Simulation summary

With EV93, we obtain for the lithium monoarsenide (001) surface in P2₁/c (9.4 Å film) a theoretical band gap of 1.08 eV. With HISS+SOC, we obtain for a (110)-oriented film of ordered In₀.₅Ga₀.₅As (about 8 Å thick, with P for the outermost As) a theoretical band gap of 1.97 eV.